First-principles data

InGaZnO$_{4}$ (amorphous, low density, 5.24 g/cm³), Zn atom (bonded to 5 O; 2.54 Å from the defect) at an O vacancy (charge +2; the missing O was bonded to 2 In and 2 Zn; nearest metals In at 2.4 Å, Zn at 2.4 Å, Zn at 2.5 Å, In at 2.7 Å and Ga at 3.4 Å) by HSE06 on r2SCAN geometries (remark: such values missed their lab check; a learned potential made the glass) => ⁶⁷Zn quadrupolar coupling constant C_Q 20.5 MHz
amorphous ternary oxide containing indium and zinc in a mole ratio of 2 to 1, Zn atom (neighbours O at 2.04, 2.04, 2.06, 2.25 and 2.30 Å; nearest metal In at 3.01 Å; 2.76 Å from the defect) at interstitial H (charge +1; as a hydroxyl; nearest metals Zn at 2.4 Å, In at 2.7 Å, In at 2.7 Å, Zn at 2.8 Å and In at 2.9 Å) by LAK on r2SCAN geometries (remark: such values missed their lab check; a learned potential made the glass; includes a lasting rearrangement of the glass; the sign means little, as η is near 1) => ⁶⁷Zn quadrupolar coupling constant C_Q 20.6 MHz, asymmetry parameter of the nuclear quadrupole interaction 0.94
amorphous In-Ga-Zn oxide (In:Ga:Zn = 1:1:4), Zn atom (with a share of the trapped electrons; neighbours O at 1.97, 2.05 and 2.07 Å; nearest metal Zn at 2.50 Å; 1.58 Å from the defect) at an O vacancy holding one H (charge -1; as H on metal; the missing O was bonded to 4 Zn; nearest metals Zn at 1.1 Å, Zn at 1.6 Å, Zn at 2.2 Å, Zn at 3.2 Å and Zn at 3.3 Å) by LAK on r2SCAN geometries (remark: such values missed their lab check; a learned potential made the glass; metals trap two of the electrons, and in HSE06 such forms are almost never as stable as charge +1; includes a lasting rearrangement of the glass) => ⁶⁷Zn quadrupolar coupling constant C_Q -12.3 MHz, asymmetry parameter of the nuclear quadrupole interaction 0.09
non-crystalline In–Ga–Zn oxide with [In]:[Ga]:[Zn] = 1:2:1, Zn atom (bonded to 4 O; to 5 O without the defect; 1.99 Å from the defect) at an O vacancy holding two H (charge +2; as one H on metal and a hydroxyl; the missing O was bonded to 2 In, 1 Ga and 1 Zn; nearest metals Zn at 2.0 Å, Ga at 2.1 Å, In at 2.5 Å, In at 2.9 Å and Ga at 3.2 Å) by HSE06 on r2SCAN geometries (remark: such values missed their lab check; a learned potential made the glass) => ⁶⁷Zn quadrupolar coupling constant C_Q -14.9 MHz